polar dissociation of an isolated InH₃(OH₂) molecule to InH₃⁻ and H₂O⁺ by electron impact
functional: ωB97M-V//ωB97X-D3(BJ)
remark: not checked against measurements
minimum energy thermochemically required for the reaction at 0 K: 12.40 eV

gas-phase reaction ZnMe(NMe2) → ZnHMe + MeN=CH2
functional: transition-state theory on ωB97M(2)//PBE0-D3(BJ)
remark: not checked against measurements
log10(k∞/s⁻¹) at 200 °C: -6.7
log10(k∞/s⁻¹) at 300 °C: -3.1
log10(k∞/s⁻¹) at 400 °C: -0.6